DFT results

r2SCAN on HSE06 geometries run on polar orthorhombic hafnium oxide in No. 29, hafnium-site tantalum (TaHf), charge -1, spin 1, about C1 symmetry, nucleus: O with 3 Hf at 2.11 to 2.22 Å and 1 Ta at 2.19 Å, 2.19 Å from the atom with the most spin (remark: the electron may be partly the host's own; in a test radical the isotropic part was over 25% off the all-electron value) finished: isotropic ¹⁷O hyperfine coupling a = -2.78 MHz, axial ¹⁷O hyperfine coupling b (A∥ = a + 2b) = 1.85 MHz